Computed values

Calculations on Zr2AsP3S12 [Pm, no. 6] with PBEsol (remark: doubtful: it includes the strain energy of another functional's geometry) yield a mixing enthalpy with respect to P42/m ZrP2S6 and P42/m ZrAs2S6 of 1.303 meV/atom. With BLYP, we obtain for ZrAsPS6 [Pm] (remark: doubtful: it includes the strain energy of another functional's geometry) a mixing enthalpy with respect to P42/m ZrP2S6 and P42/m ZrAs2S6 of 0.774 meV/atom.